{"formula": "SrPbWO6", "sg": "P312", "xc": "DFT-PBEsol", "mean electron mass [m_e]": 0.46}
{"formula": "BaAs2B2O7", "sg": "R32", "xc": "mTASK", "mean electron mass [m_e]": 0.93}
{"formula": "SrYAuSTe2", "sg": "Cmcm", "xc": "DFT-r2SCAN", "remark": "doubtful", "mean electron mass [m_e]": 0.34}
{"formula": "trigonal SeTeZn2", "sg": "P3m1", "xc": "DFT-r2SCAN", "mean electron mass [m_e]": 0.13}
{"formula": "orthorhombic HfLiNO", "sg": "Pmmn", "xc": "DFT-PBEsol", "mean electron mass [m_e]": 0.57}
{"formula": "MgZn2Se3", "sg": "Pmn21", "xc": "HLE17", "mean electron mass [m_e]": 0.20}
{"formula": "Cs2LiAlCl6", "sg": "P-3m1", "xc": "DFT-r2SCAN", "mean electron mass [m_e]": 0.59}
{"formula": "CsLiHgTe2", "sg": "Cmme", "xc": "DFT-r2SCAN", "remark": "doubtful", "mean electron mass [m_e]": 0.53}